r2SCAN meta-GGA gives Mn_Ni at the NiAl(110)//Ru(0001) CSL interface (substitutional solute, most open Ni site, 0.93 nm² of interface per solute atom, 8:15 commensurate surface cells, in-plane rotation 30°, ruthenium strained -0.2% and -2.2%) (remark: not checked against measurements; an idealized interface, with no sites tried inside the Ru) a solute binding energy relative to a substitutional site in bulk NiAl, negative if bound of -0.85 eV. RPBE gives Ti substituting for Al at the NiAl(110)/Si-terminated 3C-SiC(111) coincidence interface (1.16 nm² of interface per solute atom, surface cell ratio 10:14, relative rotation 10.9°, residual SiC strain 1.4% / -0.6%) (remark: not checked against measurements; an idealized interface, with no sites tried inside the SiC) a solute segregation energy to the energetically preferred site from a substitutional site in bulk NiAl (negative if bound) of -0.40 eV. r2SCAN meta-GGA gives W substituting for Ni at the coincidence interface of NiAl(110) with N-terminated wurtzite AlN(000-1) (substituting for Ni 2.9 Å from the interface plane, one solute atom per 0.93 nm², matched at 8:11 surface cells, rotated by 12.4°, AlN strained by 3.7% and -2.7%) (remark: not checked against measurements; an idealized interface, with no sites tried inside the AlN) a solute binding energy relative to a substitutional site in bulk NiAl, negative if bound of -0.23 eV. r2SCAN meta-GGA gives W substitution for Al at the coincidence-lattice interface between NiAl(110) and O-terminated α-quartz SiO2(0001) (on the highest-compression Al site, 1 solute per 1.74 nm², 15:8 surface-cell ratio, 30° in-plane rotation, SiO2 under 2.9% and 0.8% strain) (remark: not checked against measurements; an idealized interface, with no sites tried inside the SiO2; the partner has distorted) a solute binding energy relative to a substitutional site in bulk NiAl, negative if bound of 1.63 eV. r2SCAN meta-GGA gives Cu substituting for Al at the coincidence interface of NiAl(110) with bcc Ta(110) (one solute atom per 0.70 nm², matched at 2:3 surface cells, rotated by 0°, Ta strained by 0.1% and 0.1%) (remark: not checked against measurements; an idealized interface, with no sites tried inside the Ta) a solute segregation energy to the energetically preferred site from a substitutional site in bulk NiAl (negative if bound) of -0.10 eV. r2SCAN meta-GGA predicts that W substituting for Al at the Σ5 (210)[001] symmetric tilt grain boundary in CsCl-type NiAl (substituting on the most compressed Al site, one solute atom per 0.73 nm²) (remark: not checked against measurements) has a solute binding energy relative to a substitutional site in bulk NiAl, negative if bound of -0.27 eV.